First-principles data

With DFT (PBEsol), we obtain for CsNaLiSb [P2$_{1}$/m, #11] a hole eff. mass (directional harmonic avg.) of 1.577 m₀, a Voigt–Reuss–Hill shear modulus of 6.13 GPa, a VRH Young's modulus of 15.76 GPa, a polycrystalline Poisson's ratio ν (Hill average) of 0.286 and a longitudinal sound velocity v$_{l}$ (polycrystalline) of 2.535 km s⁻¹. Calculations on Bi$_{4}$Se$_{4}$TeS [C2/m, #12] with r²SCAN+rVV10 yield a hole eff. mass (directional harmonic avg.) of 0.286 m₀. With DFT (PBEsol), we obtain for BaBi$_{2}$Al$_{2}$O$_{7}$ [R32, #155] (remark: doubtful) a hole eff. mass (directional harmonic avg.) of 1.635 m₀. Calculations on BaSrBi4O12 [C2/m] (+1.6% biaxial strain in the (001) plane, other dimensions held) with mBJ (remark: doubtful) yield a hole eff. mass (directional harmonic avg.) of 6.707 m₀. Calculations on TiO$_{2}$ [P3$_{1}$21, #152] with GLLB-SC (remark: doubtful) yield a hole eff. mass (directional harmonic avg.) of 2.355 m₀. Experiment gives TiO2 (anatase, I41/amd) a hole mass of 0.8 m_e (298 K). With r²SCAN+D3(BJ), we obtain for rhombohedral HfTiSnS6 [R-3] (R-3 order with 100% unlike pairs) a hole eff. mass (directional harmonic avg.) of 0.763 m₀ and an energy relative to the R3 ordering of 0.140 meV per atom. With DFT (r2SCAN), we obtain for LiNbRuGe [F-43m, #216] a hole eff. mass (directional harmonic avg.) of 0.581 m₀, a Voigt–Reuss–Hill shear modulus of 83.52 GPa, a VRH Young's modulus of 217.2 GPa, an elastic constant C$_{11}$ of 248.7 GPa and an elastic constant C$_{12}$ of 147.3 GPa. With HSE06+D3(BJ), we obtain for C$_{12}$H$_{16}$CdN$_{2}$S$_{8}$ [C2/m, #12] ((010) biaxial strain, ε = -1.6%) (remark: doubtful) a hole eff. mass (directional harmonic avg.) of 2.959 m₀. Calculations on C14H9I [Pnma] with DFT (LDA) yield a hole eff. mass (directional harmonic avg.) of 3.448 m₀. With DFT (PBEsol), we obtain for Ga$_{3}$Al$_{2}$P$_{4}$Sb [Imm2, #44] ((001) biaxial strain, ε = +1.5%) (remark: doubtful) a hole eff. mass (directional harmonic avg.) of 0.240 m₀. With DFT (PBEsol), we obtain for Ag$_{2}$SbGaTe$_{4}$ [C2, #5] (remark: doubtful: it relaxed to a cell whose proportions differ from the given one's by over 8%) a hole eff. mass (directional harmonic avg.) of 0.447 m₀. With rVV10, we obtain for C$_{10}$H$_{10}$Cl$_{2}$HgN$_{6}$O$_{2}$ [P-1, #2] (at 3 GPa) a hole eff. mass (directional harmonic avg.) of 1.579 m₀.